First-principles data

Within r2SCAN+rVV10 with HSE06 band edges, the Hf3Ge2(100) (P4/mbm)/CsPbBr3(010) (Pnma) contact (remark: this method failed a lab check: a barrier's change between two metals on one substrate) is found to have a Schottky barrier height for holes of 0.79 eV.
Within r2SCAN+rVV10, a film of CdZnTe2(001) (P-4m2) [zincblende (100)] on PbTiO3(100) (P4mm) is found to have a work of interfacial separation of 0.63 J m⁻², a minimum distance across the interface d_min of 2.05 angstrom and an interface dipole Δ of 1.07 eV.
a film of NiSb2(010) (Pnnm) on 4H SiC(11-20) was studied in r2SCAN+rVV10, where its minimum distance across the interface d_min equals 2.03 angstrom and its interface dipole Δ equals -0.58 eV.
a film of Ir2P(111) (Fm-3m) on Zn3Mo2O9(001) (P21/m) was studied in r2SCAN+rVV10, where its minimum distance across the interface d_min equals 2.11 angstrom and its interface dipole Δ equals 0.09 eV.
Within r2SCAN+rVV10, a film of VH2(111) (Fm-3m) on TaO2(100) (P42/mnm) is found to have a work of interfacial separation of 1.24 J m⁻², a minimum distance across the interface d_min of 1.96 angstrom and a junction contact potential of 0.24 eV.
Within r2SCAN+rVV10 with HSE06 band edges, Na3Sb(10-11) (P63/mmc) on SrMg2As2(10-11) (P-3m1) is found to have a valence band offset of Na3Sb with respect to SrMg2As2 of 0.33 eV and a conduction band offset of Na3Sb with respect to SrMg2As2 of -0.64 eV.
InP/In0.3125Ga0.6875As on InP(001) was studied in HSE06 + spin-orbit coupling, where its conduction band offset of In0.3125Ga0.6875As with respect to InP equals -0.281 eV, its valence band offset of InP with respect to In0.3125Ga0.6875As equals -0.515 eV, its calculated E_g(InP) equals 1.384 eV and its calculated E_g(In0.3125Ga0.6875As) equals 0.589 eV.
Within r2SCAN+rVV10, a film of AgInS2(110) (I-42d) on AlInP2(100) (P-4m2) [zincblende (110)] is found to have a work of separation (WoS) of 1.70 J m⁻², a closest atomic contact across the interface of 2.28 angstrom and an interface dipole Δ of 0.04 eV.